Simulation summary

- gallium aluminum oxide (GaAlO3) (Pnma): PBEsol energy relative to the R3 phase 76.81 meV per atom